Compound  System  Theory  Remark  ¹⁷O QCC (C_Q) [MHz]  Electric field gradient asymmetry parameter
low-density amorphous InGaZnO₄ (5.24 g/cm³)  O atom (bonded to 1 In, 1 Ga and 1 Zn at 1.87 to 2.10 Å), defect-free, quenched sample 4  r2SCAN meta-GGA  such values missed their lab check; a learned potential made the glass  4.27  0.32